First-principles data

rev-vdW-DF2 run on MoWCdO₆ (space group P4̄2₁m) finished: formation energy = -1.92 eV/atom
r²SCAN run on BiTl (space group Pm3̄m) finished: density of states within about 0.2 eV of the Fermi level = 0.562 states/eV per atom, mean Fermi velocity = 11.43 10⁵ m/s
PBE+D3(BJ) run on Sb₄O₄SeTe (space group C2/m) finished: volume = 17.6 Å³/atom
HSE06@PBE run on Pb₂NaTlI₆ (space group P4/mmm) finished: calculated smallest direct gap = 1.788 eV